Simulation summary

| Compound | Space group | System | Functional | Result |
|---|---|---|---|---|
| CdHgSe2 | Cm | - | HSE06 | calculated smallest direct gap 0.680 eV |
| FeSi | Pm-3m | at 9 GPa | LDA | volume 9.6 Å³ per atom |
| LaYV2O8 | I-4, no. 82 | - | r2SCAN | volume 12.6 Å³ per atom |
| BeMg3Te4 | Cm, no. 8 | - | SevenNet-l3i5 (machine-learned potential) | volume 31.5 Å³ per atom |